DFT results

Task: estimate the r2SCAN meta-GGA result for the (111) surface of SmTl3 (space group Pm-3m) (5.5 Å film).
Answer: density of states within about 0.2 eV of the Fermi energy 1.784 states/eV per atom, degree of spin polarisation around E_F 69.12 % and highest spin moment of any atom 5.823 Bohr magnetons

Task: estimate the WC result for intermetallic Rh₄Co₅ (110) (space group I4/mmm, no. 139) (film 10.8 angstroms in thickness).
Answer: density of states within about 0.2 eV of the Fermi energy 1.514 states/eV per atom, degree of spin polarisation around E_F -29.60 % and highest spin moment of any atom 1.898 Bohr magnetons

Q: What does DFT (PBEsol) give for the (001) surface of HT-TiPtGe (space group Pnma) (11.2 Å film)?
A: The density of states within about 0.2 eV of the Fermi energy is 0.693 states/eV per atom.

Task: estimate the DFT (PBEsol) result for Ag7Cu3 (space group P4/mmm).
Answer: density of states within about 0.2 eV of the Fermi energy 0.291 states/eV per atom

Task: estimate the DFT (PBEsol) result for intermetallic W₂PtPd₃ (space group Pmm2, no. 25).
Answer: density of states within about 0.2 eV of the Fermi energy 0.563 states/eV per atom, Hill-averaged shear modulus G_H 131.7 GPa, Young's modulus (Voigt–Reuss–Hill average) 342.3 GPa, ν_H 0.299, polycrystalline longitudinal sound velocity 5.260 km s⁻¹ and polycrystalline transverse sound velocity 2.816 km s⁻¹

Q: What does DFT (PBEsol) give for a (110) film of CeC2 (about 10 Å thick, with La for the outermost Ce)?
A: The density of states within about 0.2 eV of the Fermi energy is 0.859 states/eV per atom.

Q: What does DFT (PBEsol) give for intermetallic Pt₂NiCuAl₆ (010) (space group Cm, no. 8) (film 4.1 angstroms in thickness) (remark: doubtful)?
A: The density of states within about 0.2 eV of the Fermi energy is 0.493 states/eV per atom.

Q: What does r2SCAN meta-GGA give for the (100) face of TiRuSi (titanium ruthenium silicide) (space group Pnma, no. 62) (film 6.0 angstroms in thickness)?
A: The density of states within about 0.2 eV of the Fermi energy is 0.762 states/eV per atom.

Q: What does r2SCAN+rVV10 give for ScPtNiSn (space group F-43m)?
A: The density of states within about 0.2 eV of the Fermi energy is 0.543 states/eV per atom and the Fermi-surface average of v_F is 4.886 10⁵ m/s.

Q: What does r2SCAN meta-GGA give for the (0001) face of Ba₃MnN₃ (barium manganese nitride) (space group P6₃/m, no. 176) (film 10.9 angstroms in thickness) (remark: doubtful)?
A: The density of states within about 0.2 eV of the Fermi energy is 0.412 states/eV per atom and the degree of spin polarisation around E_F is 99.30 %.

Task: estimate the r2SCAN+SOC result for intermetallic IrRh₂Zn (100) (space group I4̄m2, no. 119) (film 3.8 angstroms in thickness).
Answer: density of states within about 0.2 eV of the Fermi energy 1.078 states/eV per atom

Q: What does r2SCAN meta-GGA give for intermetallic Au₂GaSn₂ (010) (space group Cmc2₁, no. 36) (film 6.5 angstroms in thickness)?
A: The density of states within about 0.2 eV of the Fermi energy is 0.255 states/eV per atom.

Task: estimate the r2SCAN+SOC result for the (11-20) surface of CaCu2As2 (space group P-3m1) (6.0 Å film).
Answer: density of states within about 0.2 eV of the Fermi energy 0.723 states/eV per atom

Q: What does r2SCAN meta-GGA give for Ta3WRu2 (space group P4/mmm)?
A: The density of states within about 0.2 eV of the Fermi energy is 0.673 states/eV per atom.

Task: estimate the r2SCAN meta-GGA result for the (001) surface of V3Cr2 (space group I4/mmm) (14.5 Å film).
Answer: density of states within about 0.2 eV of the Fermi energy 0.996 states/eV per atom

Task: estimate the vdW-DF-cx result for hexagonal ditantalum nitride (101̄1) (space group P3̄1m, no. 162) (film 10.0 angstroms in thickness).
Answer: density of states within about 0.2 eV of the Fermi energy 0.641 states/eV per atom